First-principles data

| Formula | Space group | System | Functional | DOS within ~0.2 eV of E$_{F}$ [states/eV per atom] | Fermi velocity averaged over the Fermi surface [10⁵ m/s] | Near-E$_{F}$ spin polarization [%] | Maximum site-projected spin moment [Bohr magnetons] |
|---|---|---|---|---|---|---|---|
| Hf2CrN | Immm | on the lattice of Hf2TiN | DFT-LDA | 0.894 | 2.142 | 27.06 | 1.340 |